Computed values

r2SCAN gives a Ga atom (bonded to 5 O at 1.87 to 2.04 Å) (the lower in coupling of 2 such) in amorphous indium gallium zinc oxide with an atomic ratio of In:Ga:Zn = 1:4:1 (sample 1, generated by quenching, no defect introduced) (remark: such values missed their lab check; a learned potential made the glass) a nuclear quadrupole coupling constant C_Q of ⁷¹Ga of -13.9 MHz and an electric-field-gradient (EFG) asymmetry η of 0.49. LAK on r²SCAN geometries gives a Ga atom (bonded to 4 O at 1.82 to 1.88 Å) (the higher in coupling of 2 such) in amorphous indium gallium zinc oxide with an atomic ratio of In:Ga:Zn = 5:1:3 (sample 1, generated by quenching, no defect introduced) (remark: such values missed their lab check; a learned potential made the glass) a nuclear quadrupole coupling constant C_Q of ⁷¹Ga of 13.4 MHz. HSE06 on r²SCAN geometries predicts that a Ga atom (bonded to 4 O; 3.59 Å from the defect) at an O vacancy (charge 0; the missing O was bonded to 1 In, 1 Ga and 2 Zn; nearest metals Ga at 1.6 Å, Zn at 1.8 Å, In at 2.2 Å, Zn at 2.6 Å and Ga at 3.5 Å) in underdense amorphous InGaZnO4 of density 5.53 g/cm³ (remark: such values missed their lab check; a learned potential made the glass) has a nuclear quadrupole coupling constant C_Q of ⁷¹Ga of 14.5 MHz. LAK on r²SCAN geometries gives a Ga atom (bonded to 6 O; 3.95 Å from the defect) at an O vacancy holding two H (charge 0; as two H on metals; the missing O was bonded to 1 In, 1 Ga and 2 Zn; nearest metals In at 1.9 Å, Ga at 2.0 Å, Zn at 2.1 Å, Zn at 2.2 Å and Zn at 3.6 Å) in amorphous indium gallium zinc oxide with an atomic ratio of In:Ga:Zn = 2:1:1 (remark: such values missed their lab check; a learned potential made the glass) a nuclear quadrupole coupling constant C_Q of ⁷¹Ga of -15.6 MHz.